Calculations on 3C-SiC(001) covered by TiP with r²SCAN with HSE06 band edges (remark: this method failed its lab check) yield an n-type Schottky barrier height of 0.32 eV and a p-type Schottky barrier height of 1.90 eV.
With hybrid DFT (HSE06), we obtain for tetragonal AgGaSe₂(110)/tetragonal MgSiAs₂(110) (remark: not checked against measurements) an Ev(AgGaSe₂) - Ev(MgSiAs₂) of -0.27 eV and an Ec(AgGaSe₂) - Ec(MgSiAs₂) of -0.62 eV.
With r²SCAN+rVV10, we obtain for P63/mmc Tb(10-11) on Ccce AuSn4(001) a work of separation of 2.59 J/m², a shortest nearest-neighbour distance across the interface of 2.87 Å and a work function difference (Tb minus AuSn₄) of -1.11 eV.
With r²SCAN+rVV10, we obtain for Ti₃C₂Cl₂/1L-PbI₂ an unrelaxed work of separation W_sep of 0.188 J/m², an interlayer distance of 3.542 Å, a work function Φ of the contact of 4.447 eV and a vacuum level shift on adding the 2D layer of 0.026 eV.
Calculations on the orthorhombic NiSb₂(101)/orthorhombic BaZnOS(110) interface with r²SCAN+rVV10 with HSE06 band edges (remark: this method failed a lab check: a barrier's change between two metals on one substrate) yield an n-type Schottky barrier height of 2.41 eV and a p-type Schottky barrier height of 0.97 eV.
With r²SCAN+rVV10, we obtain for I4/mmm WSi2(101) on P-3m1 BaMg2Sb2(0001) (remark: this method failed a lab check: work of separation) a work of separation of 1.43 J/m².
Calculations on monoclinic HfO₂(101̄)/hexagonal BN(0001) with r²SCAN+rVV10 with HSE06 band edges yield an Ev(HfO₂) - Ev(BN) of -1.07 eV and an Ec(HfO₂) - Ec(BN) of -0.92 eV.
With r²SCAN+rVV10 with HSE06 band edges, we obtain for trigonal CdAs₂O₆(101̄1)/rhombohedral YOF(0001) an Ev(CdAs₂O₆) - Ev(YOF) of -1.32 eV and an Ec(CdAs₂O₆) - Ec(YOF) of -3.75 eV.
With a dielectric-dependent hybrid + SOC, we obtain for the KTa₀.₅Nb₀.₅O₃/K₀.₅Ag₀.₅NbO₃ interface (substrate: SrTiO₃(001)) (remark: this method failed a lab check: barrier for electrons) an Ec(K₀.₅Ag₀.₅NbO₃) - Ec(KTa₀.₅Nb₀.₅O₃) of -0.207 eV.
Calculations on GaN(0001) covered by NiP₃ with DFT (r2SCAN) yield an interfacial energy σ of 1.91 J/m².
Calculations on InAlAs₂(110) covered by PtSi with DFT (r2SCAN) yield an interfacial energy σ of 0.77 J/m².
Calculations on trigonal SrMg₂N₂(0001) deposited on cubic KHgF₃(100) with r²SCAN+rVV10 yield a work of separation of 2.54 J/m², a shortest nearest-neighbour distance across the interface of 1.87 Å and a potential step due to the interface dipole of -1.28 eV.